First-principles data

Q: What does PET-OMat-S (machine-learned potential) give for silicon substituting for tin in Ba5In2Sn (space group #69) (1 in 4)?
A: The substitutional energy is 1.13 eV.

Q: What does r2SCAN+rVV10 give for the (100) facet of Ti4CoCu3 (space group #107) (8.6 Å film)?
A: The vacuum work function is 4.33 eV.

Task: estimate the r²SCAN result for the (10-10) facet of MgCd2Se3 (space group #164) (10.3 Å film).
Answer: electron affinity 4.44 eV

Task: estimate the r²SCAN result for phosphorus substituting for carbon in ScZrSnC (space group #187) (1 in 8).
Answer: density of states N(E) averaged over approximately EF ± 0.4 eV 0.336 states/eV per atom

Task: estimate the HSE06 result for the (100) surface of Cs2TeCl4Br2 (space group I4/mmm) (15.1 Å film).
Answer: ionisation energy 6.75 eV

Q: What does PBEsol give for the (110) facet of CaInAs (space group #129) (11.7 Å film)?
A: The density of states N(E) averaged over approximately EF ± 0.2 eV is 0.287 states/eV per atom.

Q: What does r²SCAN give for lead substituting for tantalum in Ba4Ta2O9 (space group #176) (1 in 4)?
A: The total spin moment per cell is 1 μ_B and the max. atomic spin moment ms is 0.178 μ_B.

Task: estimate the r²SCAN result for Ti3WAl2C2 (space group #156).
Answer: unit-cell edge length a 3.030 Å and unit-cell edge length c 13.65 Å

Q: What does r2SCAN+D3(BJ) give for Al substituting for Te in BaH2TeO2F4 (space group Pmn21) (1 in 4)?
A: The total spin moment per cell is 1 μ_B and the max. atomic spin moment ms is 0.176 μ_B.

Task: estimate the MS0 result for LaUW2B8 (space group #38).
Answer: density of states N(E) averaged over approximately EF ± 0.4 eV 0.533 states/eV per atom, near-EF spin polarization 15.72 % and max. atomic spin moment ms 0.519 μ_B

Task: estimate the PBEsol result for MgVO3 (space group #63).
Answer: isotropic shear modulus μ (Hill approximation) 34.66 GPa, Hill Young's modulus EH 94.67 GPa, max. atomic spin moment ms 0.992 μ_B, polycrystalline Poisson's ratio ν (Hill average) 0.366, polycrystalline longitudinal sound velocity 7.445 km/s and polycrystalline transverse sound velocity 3.426 km/s

Q: What does HISS give for Au13Cu2 (space group P-1)?
A: The density of states N(E) averaged over approximately EF ± 0.4 eV is 0.212 states/eV per atom.

Q: What does HSE12s give for the (100) facet of Ta2NbMo8 (space group #12) (7.8 Å film)?
A: The vacuum work function is 4.10 eV.

Task: estimate the Stillinger-Weber (force field) result for ordered Cd0.2Zn0.8Se0.2S0.6Te0.2 (space group #5).
Answer: isotropic shear modulus μ (Hill approximation) 31.29 GPa, Hill Young's modulus EH 83.01 GPa, Γ-point frequency of the computational cell's topmost phonon branch 437.0 cm⁻¹, mixing energy relative to CdZn4Se4Te and CdZn4S4Te in the Imm2 structure 6.401 meV/atom, polycrystalline Poisson's ratio ν (Hill average) 0.326 and polycrystalline longitudinal sound velocity 5.004 km/s

Q: What does MS-PBEl give for Ti4BiSb3 (space group #146) (remark: doubtful: it includes the strain energy of another functional's geometry)?
A: The mixing energy relative to TiBi and TiSb in the P213 structure is 4.722 meV/atom.

Task: estimate the r²SCAN result for Zn3S2Se (space group Cmc21).
Answer: volume 20.6 Å3/atom

Q: What does rVV10+SOC give for the (100) facet of CdSbSe2I (space group #12) (13.5 Å film) (remark: doubtful: it includes the strain energy of another functional's geometry)?
A: The surface energy σ is 0.35 J m-2.

Q: What does HSE03 give for a neutral Te vacancy (site 7 of 8) in Ge2BiSb3Te8 (space group Cm) (42-atom cell)?
A: The calculated largest spacing between adjacent energy levels near the Fermi level is 0.486 eV and the calculated energy separation between the highest filled and lowest empty states is 0.486 eV.

Q: What does HSE06 give for the (010) facet of MgBeSe2 (space group #8) (9.6 Å film)?
A: The surface energy σ is 0.40 J m-2.

Q: What does DD-r2SCANH give for lithium niobate-type magnesium metatitanate?
A: The calculated largest spacing between adjacent energy levels near the Fermi level is 5.600 eV and the calculated energy separation between the highest filled and lowest empty states is 5.600 eV.
When MgTiO3 (R-3) is measured, the band gap is 3.7 eV (298 K).

Q: What does LDA give for tellurium substituting for copper in chalcopyrite CuBS2 (1 in 8) (remark: doubtful)?
A: The total spin moment per cell is 0.240 μ_B and the max. atomic spin moment ms is 0.109 μ_B.

Q: What does PBEsol give for the (100) surface of Ca2Rh2Sb (space group C2/c) (14.4 Å film)?
A: The mean nearest-neighbour distance is 2.726 Å, the vertical distance between the film's topmost and bottommost nuclei is 12.50 Å and the shortest nearest-neighbor distance is 2.543 Å.

Task: estimate the r²SCAN result for the (001) facet of KLiO (space group #64) (9.6 Å film).
Answer: electron affinity 1.74 eV

Task: estimate the HSEsol+SOC result for the (010) facet of PtAg (space group #59) (11.8 Å film).
Answer: calculated energy band gap 0.00 eV